First-principles data

Calculations on interstitial silver in α-quartz silicon(IV) oxide [P3_221] (charge +2, spin 1/2, about C2 symmetry, nucleus: O with 2 Si at 1.64 to 1.66 Å and 1 Ag at 2.41 Å, 2.41 Å from the atom with the most spin, mean of 2 alike) with PBEsol on HSE06 geometries yield an isotropic part of the ¹⁷O hyperfine tensor of -15.3 MHz, an anisotropic ¹⁷O hyperfine coupling constant b (A∥ = a + 2b) of -10.8 MHz, a C_Q(¹⁷O) of -4.46 MHz and a net spin within the atom's Voronoi cell of 0.063 electrons.